formula & symmetry & system & method & remark & result \\
\hline
cubic boron arsenide & F$\bar{4}$3m & Ti interstitial (Ti$_{\mathrm{i}}$) & DFT-HSE06 & a lower state may be missing; a charge may not be stable; this method missed its lab check & maximum stable charge state, q$_{max}$ 2 e \\
bare Co(0001) & - & butylphosphonic acid adsorbed, 1.47 nm² cell & transition-state theory on r²SCAN+rVV10 & - & Arrhenius activation energy E$_{a}$,des for desorption of the intact molecule, T = 250 °C 1.71 eV; log10(A$_{des}$ / s⁻¹) for molecular desorption at 250 °C 19.2; common logarithm of k$_{des}$ in s⁻¹ for the molecularly adsorbed species leaving intact at 150 °C -1.2; common logarithm of k$_{des}$ in s⁻¹ for the molecularly adsorbed species leaving intact at 250 °C 2.7; common logarithm of k$_{des}$ in s⁻¹ for the molecularly adsorbed species leaving intact at 350 °C 5.3; common logarithm of k$_{des}$ in s⁻¹ for the molecularly adsorbed species leaving intact at 450 °C 7.2 \\